Calculated properties

formation of RuH(CH3)(PF3)4 from Ru(PF3)4 and CH4 by gas-phase oxidative addition | ωB97X-D3(BJ) | Hirshfeld atomic charge on ruthenium in reactant 1 -0.05 e | C–H bond length (reacting bond, second reactant) 1.10 Å | Mayer bond index for the C-H bond that reacts in the second reactant 1.00 | carbon partial charge in reactant 2 (Hirshfeld scheme) -0.17 e